HISS run on an O dangling bond (backed by one Si) with Cl in place of the O near the interface of SiO2 on Si0.75Ge0.25(110) strained to Si, 5.8 Å into the amorphous SiO2 from interface 1 (remark: one site in one model; not checked against measurements) finished: passivation energy relative to molecular Cl2 and O2, EF at Si0.75Ge0.25 mid-gap, negative when exothermic = -0.22 eV